Computed values

We ran HSE06@PBE on In2AlP2Sb (space group No. 44) (+1.5% biaxial strain in the (100) plane) and found that its computed Eg (direct) is 0.685 eV. When KLiBi2O6 (space group No. 155) (at 12 GPa) is calculated with PBE0@PBE, the computed Eg (direct) is 2.018 eV. When Ge2Si5 (space group Cm) (at 3 GPa) is calculated with DFT-HSE06, the computed Eg (direct) is 1.244 eV. We ran DFT (LDA) on MoSSe (space group No. 164) (-3% biaxial strain in the (0001) plane) and found that its computed Eg (direct) is 1.603 eV.